First-principles data

Mg₃HfO₅ (Pc) | DFT (r2SCAN) | volume 11 Å³ per atom
NiHf2O6 (P212121) | r2SCAN+U | theoretical band gap 1.8 eV
Au₄Bi₂S (P2₁/m) | r2SCAN+rVV10 | density 13.38 g/cm³ | energy above competing phases 76 meV/atom | cohesive energy 3.38 eV/atom | states at Fermi level 0.30 per eV per atom
BaMn₄F₁₂ (P4/mmm) | DFT (r2SCAN) | largest atomic moment 3.79 μB | magnetisation 0.81 T | size of the spin polarisation at Fermi level 100 % | lead of parallel spins over the best other order 22 meV per magnetic atom